DFT results

Q: What does r²SCAN+rVV10//rev-vdW-DF2 give for the reaction BHF2* → BF2* + H* on Rh(111) (remark: the same calculation in rev-vdW-DF2 missed its lab check; no saddle, as the path falls straight to the products; the slab's lower magnetic state isn't used; a reactant or product has no intact minimum)?
A: The E_max of the proposed path vs. gas-phase reactant is -0.13 eV.

Q: What does optB88-vdW//rev-vdW-DF2 give for the reaction Al(CH3)2Cl* → Al(CH3)2* + Cl* on Al/Ni-terminated NiAl(110) precovered with 7.5 Cl per nm² (0.94 nm² cell) (remark: the same calculation in rev-vdW-DF2 missed its lab check on clean surfaces' barriers; no saddle was found on the path)?
A: The E_max of the proposed path vs. gas-phase reactant is 0.61 eV and the E_max(covered) − E_max(clean) along the proposed path, each referenced to the gas is 1.55 eV.

Q: What does r²SCAN+rVV10//rev-vdW-DF2 give for Al(CH3)3_ads → Al(CH3)2_ads + CH3_ads on the Al/Ir-terminated (110) face of IrAl (areal density of preadsorbed Ir = 15.6 nm⁻²) (1.02 nm² cell) (remark: the same calculation in rev-vdW-DF2 missed its lab check on clean surfaces' barriers; no saddle, as the path falls straight to the products; a reactant or product has no intact minimum)?
A: The E_max of the proposed path vs. gas-phase reactant is -3.13 eV.

Task: estimate the r²SCAN+rVV10//rev-vdW-DF2 result for O3* → O2* + O* on Ru(10-15) with 2.4 Me-amd per nm² (1.69 nm² cell, Me-amd: N,N'-dimethylacetamidinate) (remark: the same calculation in rev-vdW-DF2 missed its lab check on clean surfaces' barriers; no saddle, as the path falls straight to the products; a reactant or product has no intact minimum).
Answer: E_max of the proposed path vs. gas-phase reactant -4.16 eV

Task: estimate the optB88-vdW//rev-vdW-DF2 result for the reaction Pt(CH3)2(CO)2* → Pt(CH3)2(CO)* + CO* on Si-terminated PtSi(011) (axes b < a < c) precovered with 5.7 I per nm² (1.58 nm² cell) (remark: the same calculation in rev-vdW-DF2 missed its lab check on clean surfaces' barriers; the barrier may be too high, as the path starts above the reactants' lowest state; no saddle was found on the path).
Answer: E_max of the proposed path vs. gas-phase reactant 0.35 eV

Q: What does rev-vdW-DF2 give for MoOCl4(ads) → MoCl4(ads) + O(ads) on MoSi2(112) (tetragonal, Si termination, Cl precoverage 6.5 nm⁻²) (1.24 nm² cell) (remark: this method missed its lab check on clean surfaces' barriers; the surface itself rearranges; the layer rearranges into a higher form than its reference, and a lower one may exist; may include a further rebuilding of the surface; the barrier may be far too high, as the top wasn't joined to the reactant; any barrier to entering the layer is left out; no saddle, as the path falls straight to the products)?
A: The E_max of the proposed path vs. gas-phase reactant is -0.62 eV.